Within OFR2, HfPt2S2Se4 in P3m1 (-2.4% biaxial strain in the (0001) plane, other dimensions held) is found to have a calculated band-gap energy of 0.35 eV.
Within DFT-HSE06, hunchunite (PbAu₂) (biaxial ε_∥ = -1.5%, (001) plane) is found to have a calculated band-gap energy of 0.00 eV. As measured, unstrained PbAu2 (Fd-3m) has a band gap of 0 eV (a metal, no gap).
Rh in Im3̄m was studied in DFT (LDA), where its calculated band-gap energy equals 0.00 eV. Experiment gives Rh (phase not stated) a band gap of 0 eV (a metal, no gap).
Within DFT-r2SCAN, HgZnCuBS₄ in I4̄ (in the CuZnHgBSe₄ lattice) is found to have a calculated band-gap energy of 0.37 eV.
ScPrOS₂ in P4/nmm was studied in DFT-HSE06, where its calculated band-gap energy equals 0.00 eV.
GaIn₂Zn₂Ge in P1 (biaxial ε_∥ = +0.8%, (001) plane) was studied in DFT-PBEsol, where its calculated band-gap energy equals 0.00 eV.
Ga₂Fe₆N in P4/mmm (biaxial ε_∥ = +0.8%, (001) plane) was studied in DFT-HSE06, where its calculated band-gap energy equals 0.00 eV.
Within DFT-PBEsol, SnK₂SeTe in P2₁/m (ε_[010] = +2.25%, uniaxial) is found to have a calculated band-gap energy of 0.79 eV.
Fe₂P₂O₇ in C2/m was studied in PBEsol+U+SOC (remark: doubtful: this method may have relaxed the cell to another structure than the given one), where its calculated band-gap energy equals 0.52 eV.
Within N12, LaSnO2Br in Cm is found to have a calculated band-gap energy of 2.13 eV.
Ba2AuCuBi2 in P-6m2 (at 6 GPa) was studied in HSEsol, where its calculated band-gap energy equals 0.00 eV.
IrCoTi₈ in P2₁/m ([001]–[100] shear strain: +2.25%) was studied in rVV10, where its calculated band-gap energy equals 0.00 eV.
NiCuO₂ in Pmmm ([010] axis strained by +1%, remaining dimensions unchanged) was studied in DFT-PBEsol, where its calculated band-gap energy equals 0.00 eV. In experiments on NiCuO2 (phase not stated), the band gap is 2.4 eV (sol-gel film on p-Si).
S in P3₂21 (at 1.5 GPa) was studied in r2SCAN+D3(BJ), where its calculated band-gap energy equals 2.05 eV. Experimentally, S (Fddd) at ambient pressure has a band gap of 2.65 eV (298 K).
Within HSE06+D3(BJ), Ti₃S₄Te₂ in P3m1 (in the Hf₃S₄Te₂ lattice) is found to have a calculated band-gap energy of 0.00 eV.
Pd₃Sb₂Sn₃ in R3̄m was studied in DFT-PBEsol, where its calculated band-gap energy equals 0.00 eV.